Simulation summary

According to r²SCAN+rVV10, the reaction Zr(NEtMe)4 → Zr(NEtMe)3* + NEtMe* (dissociative adsorption) on bare Si(100), with buckled dimers (p(2×2)) (1.18 nm² cell) (remark: crowded by its periodic images; the saddle covers only a later part of the step; so low a frequency is only rough) has a lower bound on the transition state's imaginary frequency of 49 cm-1.
According to r²SCAN+rVV10, the reaction Zr(NMe2)4 → Zr(NMe2)3* + NMe2* (dissociative adsorption) on bare monoclinic ZrO₂(-111) (slab area 1.33 nm² per cell) (remark: other bonds change too; the saddle covers only a later part of the step; so low a frequency is only rough) has a lower bound on the transition state's imaginary frequency of 46 cm-1.